Simulation summary

1. Ge_(1−x)Si_x (x = 45%) co-doped with 10^19.5 cm⁻³ Ga and 10^20 cm⁻³ Sn and grown at 600 °C: HSE (25% exact exchange in Si, 33% in Ge) defect energies with mass action log10 of the hole concentration in cm⁻³ 19.50, supersaturation of the dopant -0.0764 eV
2. silicon containing 10^19.58 Ga atoms/cm³ and 10^20 Sn atoms/cm³ as grown in a 10^0 bar hydrogen ambient at 1200 °C: HSE (25% exact exchange in Si, 33% in Ge) defect energies with mass action log10 of the hole concentration in cm⁻³ 19.58
3. crystal of GaAs with zinc doping of 10^18.5 per cm³, thermally annealed at 400 °C following 850 °C growth at anion share 0.6 under hydrogen at 10^−1 bar: VASP (PBEsol with hybrid band edges) log10 of the hole concentration in cm⁻³ 18.50, compensating charge density (log10 of the value in cm⁻³) 15.5, supersaturation of the dopant -0.741 eV
4. nitrogen-doped ZnSe with a dopant concentration of 10^17.25 cm⁻³, grown at 1000 °C with anion share 0.25 and a hydrogen partial pressure of 10^0 bar: our DFT code (r2SCAN) log10 of the hole concentration in cm⁻³ 17.13, supersaturation of the dopant -0.448 eV
5. crystal of SnS with thallium doping of 10^20.4 per cm³, thermally annealed at 275 °C following 700 °C growth at anion share 1 under hydrogen at 10^−2.5 bar: VASP (PBEsol) (remark: hydrogen from H2 or its compound with the anion, whichever gives it the lower chemical potential) log10 of the hole concentration in cm⁻³ 20.44, compensating charge density (log10 of the value in cm⁻³) 15.84, supersaturation of the dopant -0.259 eV
6. Ge:Al ([Al] = 10^20.22 cm⁻³) grown at 900 °C: our DFT code (r2SCAN) log10 of the hole concentration in cm⁻³ 20.22, supersaturation of the dopant -0.488 eV
7. GaSe (dopant: Zn, doping density: 10^17.6/cm³, growth: 900 °C at anion share 1): VASP (PBEsol with hybrid band edges) log10 of the hole concentration in cm⁻³ 15.45, supersaturation of the dopant -0.203 eV
8. GaAs (dopant: Mg, doping density: 10^18.5/cm³, growth: 850 °C at anion share 0.5): VASP (PBEsol with hybrid band edges) log10 of the hole concentration in cm⁻³ 18.50, acceptor ionization energy 0.0203 eV, log₁₀ solid solubility (cm⁻³) 18.81, supersaturation of the dopant -0.134 eV